DFT results

crystal	case	theory	remark	vertical PL energy, conduction band electron captured by the defect at q = 0 [eV]
baddeleyite-type HfO$_2$	lutetium-on-hafnium substitution, net spin 1 μB at charge 0 and 0 μB at charge -1	hybrid DFT (HSE06)	the same atoms are lower as another defect; such energies were too low in their lab check	3.99